the gas-phase dissociative electron attachment e⁻ + W(NtBu)2(NMe2)2 → W(NtBu)2(NMe2) + NMe2⁻ by r2SCAN-D4//ωB97X-D3(BJ) (remark: not checked against measurements) -> E_th (thermochemical, 0 K) 3.12 eV
the gas-phase dissociative electron attachment e⁻ + LuOF → LuO + F⁻ by B2GP-PLYP-D3(BJ)//ωB97X-D3(BJ) (remark: not checked against measurements) -> E_th (thermochemical, 0 K) 2.27 eV
F-atom loss on electron ionization of gaseous NbOF2 (products: NbOF⁺ + F + 2 e⁻) by PBE0-D3(BJ)//ωB97X-D3(BJ) (remark: not checked against measurements) -> E_th (thermochemical, 0 K) 14.26 eV
the gas-phase dissociative ionization e⁻ + LuMe2 → LuMe + CH3⁺ + 2 e⁻ by ωB97M-V//ωB97X-D3(BJ) (remark: not checked against measurements) -> E_th (thermochemical, 0 K) 11.78 eV
gas-phase dissociative ionization e⁻ + AlMeF2 → AlF2⁺ + CH3 + 2 e⁻ by CCSD(T)//ωB97X-D3(BJ) (remark: not checked against measurements) -> E_th (thermochemical, 0 K) 12.26 eV
Cl-atom loss on electron ionization of gaseous PtCl2(CO)2 (products: PtCl(CO)2⁺ + Cl + 2 e⁻) by ωB97M-V//ωB97X-D3(BJ) (remark: not checked against measurements) -> E_th (thermochemical, 0 K) 11.75 eV
electron-attachment-induced cleavage of vapor-phase MnCl(CO) into neutral Mn(CO) and the atomic chlorine anion by PBE0-D3(BJ)//ωB97X-D3(BJ) (remark: not checked against measurements; a ligand is only loosely held, with no true bond) -> E_th (thermochemical, 0 K) 0.96 eV
the gas-phase dissociative ionization e⁻ + nPrOH → CH3CH2CHOH + H⁺ + 2 e⁻, parent molecule: 1-propanol by r2SCAN-D4//ωB97X-D3(BJ) -> E_th (thermochemical, 0 K) 17.39 eV
dissociative electron attachment to gas-phase AlCl2(OSiH3) forming SiH3O⁻ and AlCl2 by ωB97M-V//ωB97X-D3(BJ) (remark: not checked against measurements) -> E_th (thermochemical, 0 K) 2.54 eV
gas-phase EI fragmentation pathway SiClI3 + e⁻ → SiI3 + Cl⁺ + 2e⁻ by PBE0-D3(BJ)//ωB97X-D3(BJ) (remark: not checked against measurements) -> E_th (thermochemical, 0 K) 17.15 eV
gas-phase ion-pair formation e⁻ + GaCl3(OMe2) → GaCl2(OMe2)⁺ + Cl⁻ + e⁻ by ωB97M-V//ωB97X-D3(BJ) (remark: not checked against measurements) -> E_th (thermochemical, 0 K) 7.41 eV
gas-phase dissociative ionization e⁻ + Si(vinyl)Cl → SiCl⁺ + C2H3 + 2 e⁻ by PBE0-D3(BJ)//ωB97X-D3(BJ) (remark: not checked against measurements) -> E_th (thermochemical, 0 K) 10.95 eV